First-principles data

A C atom (in C13H17HfO; bonded to 3 H and C; one of 2 alike) of the adsorbed product of the step O-H* + Hf(MeCp)2Me(OMe) → O-Hf(MeCp)2(OMe)* + CH4 on α-cristobalite SiO₂(101) surface with 4.9 single silanol groups per nm² (θ = 0.61 nm⁻²) was studied in HSE06 ΔSCF on r²SCAN+rVV10 geometries (remark: not checked against measurements; the product may have lower forms), where its core-level C 1s binding-energy shift (relative to C bonded to 3 H and C in gaseous Hf(MeCp)2Me(OMe)) equals -0.22 eV. The Hᵢ–In_Hf complex in monoclinic HfO₂ (P2₁/c, No. 14) (charge -1, spin 1/2, about C1 symmetry, nucleus: O with 4 Hf at 2.12 to 2.28 Å, 2.14 Å from the atom with the most spin) was studied in r²SCAN on HSE06 geometries (remark: this charge is never the stable one; the sign means little, as η is near 1), where its ¹⁷O quadrupolar coupling constant CQ equals -0.35 MHz. Within r²SCAN+rVV10 on rev-vdW-DF2 geometries, an ordered monolayer of the thiol C6HF5S (R-SH → RS* + H*, R = pentafluorophenyl, H* on a surface anion) on bare monoclinic WO3(001) (3.69 molecules per nm², 2 per cell) (remark: not checked against measurements; protons moved, so the layer isn't quite the equation's product) is found to have a SAM formation energy per molecule vs the unfunctionalized surface and gas-phase precursor (negative if exothermic) of -1.07 eV. Al(CH₂CHCH₂)(CH₃) adsorbed on the Al-terminated NiAl(100) surface was studied in rev-vdW-DF2 (remark: this method missed its lab check; some starts fell apart, so it may be short-lived), where its formation energy E_f with respect to solid aluminum and gaseous CH₄ and H₂ equals 1.86 eV. Within r²SCAN+rVV10//rev-vdW-DF2, the reaction Si2Cl6* → 2 SiCl3* on Si-terminated CoSi2(111) precovered with 2.7 (EtCp) per nm² (1.49 nm² cell) (remark: the same calculation in rev-vdW-DF2 missed its lab check on clean surfaces' barriers; only an estimate, as no saddle converged; the clean surface's cell may differ in width; the clean surface's value is doubtful; it binds differently on the clean surface) is found to have a ΔETS relative to the clean surface (gas-phase reference for both) of 1.47 eV. Within r²SCAN+rVV10, OH on GaN(0001) with H bonded to the outermost Ga layer, one free Ga site per four (molecular adsorbate, areal density 0.95 nm⁻²) (remark: a self-trapped state could be lower; the gap nearly closes, so it's sensitive to the cell and method; the slab has an unscreened polarization field; at best metastable, as a reacted form is lower in r2SCAN+rVV10; a bond of the surface opens) is found to have a minimum O-Ga distance between adsorbate O and surface Ga of 1.80 Å and a largest change in O–H bond distance upon adsorption of -0.012 Å. Within TASK, near-interface Ti_Al plus H in an a-Al₂O₃/a-InGaZnO₄ stack (within non-crystalline Al₂O₃, 1.3 Å from interface no. 1) (remark: one site in one model; the passivant doesn't stay bonded at the defect; its depth differs with its charge; the same calculation in HSE06 missed its lab check) is found to have an E(+2/+1) − EV, with EV of amorphous InGaZnO₄ of 2.29 eV. The V_Ga–Fe_Ga complex in GaAs (at the energy minimum of the migration path) was studied in r²SCAN (remark: this method missed its lab check), where its ΔV_rel (q = -3, EF = EV) equals -13.6 Å^3 and its relaxation volume in charge state -3 with the Fermi level at the conduction band minimum equals -66.8 Å^3. Siᵢ in orthorhombic ZrO₂ (Pca2₁, No. 29) was studied in DD-RSH-CAM (remark: a lower state may be missing; this method missed its lab check), where its q_max (stable charge states) equals 4 e. Within r²SCAN, a freestanding nanowire (growth direction [0001], diameter 0.97 nm) of trigonal Pt₂Al₃ (P3̄m1, No. 164) (wire stoichiometry Al₁₄Pt₁₀, 24 atoms in the 1D unit cell) is found to have a broken-bond fraction of the ideal bulk-truncated structure (bulk bonds ≤ 3.09 Å) of 25 % and a proportion of under-coordinated atoms in the unrelaxed, as-cut geometry of 75 %. An O atom (bonded to 1 In and 3 Zn; 3.09 Å from the defect) at an O vacancy (charge 0; the missing O was bonded to 4 Zn; nearest metals Zn at 1.6 Å, Zn at 1.8 Å, Zn at 1.9 Å, Zn at 2.1 Å and Zn at 3.5 Å) in amorphous indium zinc oxide with an atomic In:Zn ratio of 1:3 was studied in HSE06 on r²SCAN geometries (remark: such values missed their lab check; a learned potential made the glass), where its ¹⁷O quadrupolar coupling constant C_Q equals 2.32 MHz. Within r²SCAN on HSE06 geometries, the V_Al–Hf_Al complex in theta-Al₂O₃ (charge -1, spin 1/2, on the Al site with 4 O at a mean 1.77 Å and the Al site with 6 O at a mean 1.93 Å, about Cs symmetry, nucleus: Al with 6 O at 1.84 to 1.97 Å, part of the defect, 3.48 Å from the atom with the most spin) (remark: the isotropic part lacks core polarization) is found to have an a_iso(²⁷Al) of -0.66 MHz and a ²⁷Al dipolar hyperfine coupling b (A∥ = a_iso + 2b) of 0.45 MHz. A C atom (bonded to H, C and Co, and to Ir of the surface) of intact adsorbed dicobalt hexacarbonyl tert-butylacetylene on bare Ir(111) (coverage 0.63 per nm²) was studied in RPBE ΔSCF on r²SCAN+rVV10 geometries (remark: not checked against measurements; partly dissociated, with a bond stretched by over 18%; at best metastable, as a reacted form is lower), where its core-level C 1s binding-energy shift (relative to C bonded to H, C and 2 Co in gaseous CCTBA, after adding the adsorbate-free surface's work function) equals -1.25 eV. Within DD-r²SCAN + one-dimensional multiphonon theory with HSE06 coupling, the V_Ga–S_O complex in monoclinic Ga₂O₃ (Ga site with 4 O neighbours at a mean 1.84 Å and O site with 3 Ga neighbours at a mean 1.87 Å, magnetic moment 1 μ_B at q = +2 and 0 μ_B at q = +1, metastable configuration at q = +1) (remark: it has rearranged away from the named sites; one charge is never the lowest (negative U); the same atoms are lower as another defect; from an extrapolated curve; near or past the s-wave limit, so it only shows fast capture; such values missed their lab check badly, and real capture can be far faster) is found to have a direct MPE electron capture cross section at 300 K (initial charge +2) of 3e-12 cm². A surface O atom (bonded to O and 3 La; 1.4 Å below the adsorbate-free surface's top heavy atom) beside reacted F2 (split into 2 × F (on La)) on pristine hexagonal La₂O₃(0001) (θ = 0.83 nm⁻²) was studied in r²SCAN on r²SCAN+rVV10 geometries (remark: other products may be lower), where its ground-state partial charge on O from Bader analysis equals -0.76 e. Within PBE0-D3(BJ)/SMD//B3LYP-D4, H₃PO₄-assisted hydrolysis of the Ge–Si bond in the SiGe cluster model Ge(SiH₃)₂(OH)-SiH₃ in aqueous solution (with 3 extra water molecules treated explicitly, 1 mol L⁻¹ etchant, direct pathway involving no adduct) (remark: this method missed its lab check; the change with temperature is unreliable; ωB97M-V's barriers for Ge and SiGe are far above those from measured etch rates) is found to have a log10 k (Eyring, per bond, k in s⁻¹, 80 °C, 1 M etchant) of -12.8 and a log10 k (Eyring, per bond, k in s⁻¹, 160 °C, 1 M etchant) of -9.9.